EAM (force field) predicts that Co2NiAg (I4/mmm) has a C44 of 65.13 GPa and a Poisson's ratio (Voigt–Reuss–Hill average) of 0.371.
DFT-r2SCAN gives the (001) surface of Ta2W (I4/mmm) (4.9 Å film) (remark: doubtful) a vacuum work function of 3.6 eV.
DFT-PBEsol gives an In-on-Zn substitution in LaPd<sub>4</sub>ZnAl<sub>2</sub> (R-3m, #166) (substituted fraction x = 1/4) a DOS within ~0.4 eV of E<sub>F</sub> of 0.472 states/eV per atom.
DFT-r2SCAN gives the (100) face of BeCd<sub>4</sub>Te<sub>5</sub> (Imm2, #44) (t<sub>film</sub> = 8.9 Å) an ionization energy of 5.6 eV.